tetragonal CaLaSe2 in I41/amd, (001) surface plane, 8.9 Å thick layer / DFT-r2SCAN / surface formation energy: 0.50 J/m^2
α-rhombohedral B, substitutional iron (Fe_B) (6-fold site), sublattice concentration 1/48 / DFT (LDA) (remark: doubtful: it includes the strain energy of another functional's geometry) / substitutional energy: 3.04 eV
rhombohedral ordered Ga0.75Al0.25N in R3m / DFT-r2SCAN / unit-cell parameter a: 3.158 angstrom / unit-cell parameter c: 30.95 angstrom
orthorhombic Al2S3 in Cmc21 / optB88-vdW / ΔHf: -1.31 eV/atom [expt.: Al2S3 (P61): formation enthalpy -724 kJ/mol (single crystal, 298 K)]
orthorhombic Pt4NiAl4Co in Amm2 / DFT-r2SCAN / mean atomic volume: 13.7 Å3/atom
monoclinic BaScAuTe3 in P21/m, (001) surface plane, 9.6 Å thick layer / DFT-PBEsol / calculated bandgap energy: 0.60 eV
trigonal Mo3VSeTe7 in P3m1, sulfur on the tellurium site (S_Te) (site 6 of 7), sublattice concentration 1/21 / rVV10 (remark: doubtful: the moment doesn't fit the electron count, so bands are partly filled on this k-mesh) / M_tot per cell: 2.775 μB / highest spin moment of any atom: 0.892 μB
CdCl2-type CoCl2, isolated sheet, thickness 1 layer / r²SCAN+SOC / net spin moment: 1.00 μ_B/atom
ε-Ti2N in P42/mnm, (101) surface plane, 10.2 Å thick layer / N12 / calculated bandgap energy: 0.00 eV
orthorhombic Li4Sr2AsPH2 in Amm2 / DFT-PBEsol / me*: 0.75 m0
La5Ge2Te in Fmmm, neutral Te vacancy, 32-atom cell / DFT-r2SCAN / mean density of states in a window of roughly ±0.4 eV centred on EF: 1.005 states/eV per atom
Hf2Cu3Ga in Fmmm, Ag substituting for Cu (site 1 of 2), 5.56% Ag / r²SCAN+SOC (remark: doubtful: the cells may differ in a second way, such as a distortion that only some of them made, so their differences needn't come from the stated change) / mean density of states in a window of roughly ±0.4 eV centred on EF: 0.644 states/eV per atom
Co7Pt3 in C2/m / SevenNet-0 (machine-learned potential) / GH: 51.28 GPa / aggregate Young's modulus Y (VRH): 139.7 GPa / Poisson's ratio νH in the Hill approximation: 0.362 / longitudinal wave velocity of the polycrystalline aggregate: 4.229 km s⁻¹ / speed of sound (shear waves, polycrystal): 1.968 km s⁻¹ / Debye temperature (elastic): 284.2 K
orthorhombic Ca2VN3 in Cmc21, phosphorus on the nitrogen site (P_N) (4-fold site), sublattice concentration 1/18 / DFT-HSE06 / unit-cell parameter a: 10.74 angstrom / length of lattice vector b: 6.374 angstrom / unit-cell parameter c: 5.412 angstrom / average distance from the dopant site to its 2 nearest neighbors: 2.315 angstrom / relative variation of the volume per atom: 2.966 %
zircon-type HfSiO4, copper on the hafnium site (Cu_Hf), sublattice concentration 1/8 / PBEsol+DMFT / largest long-lived d-shell local moment in the paramagnetic state: 0.709 μB / maximum equal-time d-shell moment: 0.900 μB
Ti2Ge in P31m, Si substituting for Ge (site 1 of 2), 1 in 9 / DFT-HSE06 / substitutional energy: -0.35 eV